Computed values

Au6InGe2 (C2/m)
functional: DFT (r2SCAN)
mean atomic volume: 19.8 Å³ per atom

CsTb5S8 (C2/m)
functional: r2SCAN+rVV10 shifted to the HSE06 gap
principal index of refraction at λ = 589 nm with vibration direction 17° from c: 2.35
RI at 589 nm (vibration direction 30° from a): 2.42
b-axis refractive index at 589 nm: 2.47

Rh4Ga3Sn (I4/mmm)
functional: DFT (r2SCAN)
Sn 5s orbital occupancy per atom: 1.1
E_F-referenced center of mass of the occupied Sn 5s partial DOS: -9.09 eV
Sn 5p orbital occupancy per atom: 2.4
E_F-referenced center of mass of the occupied Sn 5p partial DOS: -4.95 eV

Fr3CmSb2O6 (P-3m1)
functional: DFT (r2SCAN)
total magnetic moment: 0.00 μB per formula unit